Computed values

compound & space group & system & functional & remark & result \\
\hline
ZrC & Fm-3m & Fe migration by the vacancy mechanism, on Zr's site, paired with a vacancy of Zr, rich limits set by the pure elements or spontaneous vacancies, ignoring other compounds & PBEsol on r2SCAN geometries & the same calculation in r2SCAN missed its lab check; a lower path may be missing; diffusion in real samples may be far faster & activation energy for diffusion including vacancy formation in the zirconium-rich limit 9.73 eV; activation energy for diffusion including vacancy formation in the carbon-rich limit 8.76 eV \\
zirconium diboride (ZrB$_2$) & P6/mmm, no. 191 & vacancy-mediated migration of Cd, substitutional on the Zr site, paired with a Zr vacancy, chemical potentials limited by the elemental phases or spontaneous vacancy formation, competing compounds neglected & optB86b-vdW on r2SCAN geometries & the same calculation in r2SCAN missed its lab check; may not be converged with the cell's size; diffusion in real samples may be far faster & activation energy for diffusion including vacancy formation in the zirconium-rich limit 10.43 eV; activation energy for diffusion including vacancy formation in the boron-rich limit 7.27 eV \\
zirconium (Zr) & P6$_3$/mmc, no. 194 & vacancy-mediated migration of Na, Zr-site substitutional–vacancy pair, vacancy also on the Zr site & PBEsol on r2SCAN geometries & the same calculation in r2SCAN missed its lab check on differences between solutes & Q with thermal equilibrium vacancies 2.61 eV; extrinsic diffusion activation energy (fixed vacancy concentration) 0.43 eV \\
tantalum hemicarbide (Ta$_2$C) & P$\bar{3}$m1, no. 164 & vacancy-mediated migration of Bi, substitutional on the Ta site, paired with a Ta vacancy, chemical potentials limited by the elemental phases or spontaneous vacancy formation, competing compounds neglected & RPBE on r2SCAN geometries & the same calculation in r2SCAN missed its lab check; diffusion in real samples may be far faster & activation energy for diffusion including vacancy formation in the tantalum-rich limit 7.81 eV; activation energy for diffusion including vacancy formation in the carbon-rich limit 6.82 eV \\
niobium(IV) carbide (NbC) & Fm$\bar{3}$m, no. 225 & vacancy-mediated migration of Re, substitutional on the Nb site, paired with a Nb vacancy, chemical potentials limited by the elemental phases or spontaneous vacancy formation, competing compounds neglected & optB86b-vdW on r2SCAN geometries & the same calculation in r2SCAN missed its lab check; diffusion in real samples may be far faster & activation energy for diffusion including vacancy formation in the niobium-rich limit 7.80 eV; activation energy for diffusion including vacancy formation in the carbon-rich limit 7.68 eV \\
AlSc & Pm$\bar{3}$m, no. 221 & vacancy-mediated migration of Mg, substitutional on the Al site, paired with an Al vacancy, chemical potentials limited by the elemental phases or spontaneous vacancy formation, competing compounds neglected & RPBE on r2SCAN geometries & the same calculation in r2SCAN missed its lab check; the whole cell distorts, so it may depend on the cell's size; an upper bound; diffusion in real samples may be far faster & activation energy for diffusion including vacancy formation in the scandium-rich limit 2.91 eV; activation energy for diffusion including vacancy formation in the aluminum-rich limit 3.78 eV \\
Al$_3$Ni$_2$ & P$\bar{3}$m1, no. 164 & vacancy-mediated migration of Zn, substitutional on the Al site, paired with an Al vacancy, chemical potentials limited by the elemental phases or spontaneous vacancy formation, competing compounds neglected & optB86b-vdW on r2SCAN geometries & the same calculation in r2SCAN missed its lab check; an upper bound; diffusion in real samples may be far faster & activation energy for diffusion including vacancy formation in the nickel-rich limit 2.55 eV; activation energy for diffusion including vacancy formation in the aluminum-rich limit 3.58 eV \\
tantalum mononitride (TaN) & P$\bar{6}$2m, no. 189 & vacancy-mediated migration of Pd, substitutional on the Ta site, paired with a Ta vacancy, chemical potentials limited by the elemental phases or spontaneous vacancy formation, competing compounds neglected & r2SCAN & this method missed its lab check; may not be converged with the cell's size; diffusion in real samples may be far faster & activation energy for diffusion including vacancy formation in the tantalum-rich limit 6.42 eV; activation energy for diffusion including vacancy formation in the nitrogen-rich limit 3.72 eV \\
HfC & Fm-3m & In migration by the vacancy mechanism, on Hf's site, paired with a vacancy of Hf, rich limits set by the pure elements or spontaneous vacancies, ignoring other compounds & r2SCAN & this method missed its lab check; a lower resting form isn't counted; a lower path may be missing; diffusion in real samples may be far faster & activation energy for diffusion including vacancy formation in the hafnium-rich limit 11.89 eV; activation energy for diffusion including vacancy formation in the carbon-rich limit 10.45 eV \\
titanium disilicide (TiSi$_2$) & Cmcm, no. 63 & vacancy-mediated migration of Mo, Ti-site substitution plus Ti vacancy, a < c < b cell convention, element-rich limits at the elemental phases or spontaneous vacancy onset, ignoring other compounds & r2SCAN & this method missed its lab check; diffusion in real samples may be far faster & activation energy for diffusion including vacancy formation in the titanium-rich limit 7.80 eV; activation energy for diffusion including vacancy formation in the silicon-rich limit 6.39 eV \\
tungsten (W) & Pm$\bar{3}$n, no. 223 & vacancy-mediated migration of Cd, W-site substitutional–vacancy pair, vacancy also on the W site & PBEsol on r2SCAN geometries & the same calculation in r2SCAN missed its lab check on differences between solutes & Q with thermal equilibrium vacancies 6.32 eV; extrinsic diffusion activation energy (fixed vacancy concentration) 2.57 eV \\
RhAl & Pm-3m & La migration by the vacancy mechanism, on Rh's site, paired with a vacancy of Rh, rich limits set by the pure elements or spontaneous vacancies, ignoring other compounds & PBEsol on r2SCAN geometries & the same calculation in r2SCAN missed its lab check; may not be converged with the cell's size; an upper bound; diffusion in real samples may be far faster & activation energy for diffusion including vacancy formation in the rhodium-rich limit 4.66 eV; activation energy for diffusion including vacancy formation in the aluminum-rich limit 2.73 eV \\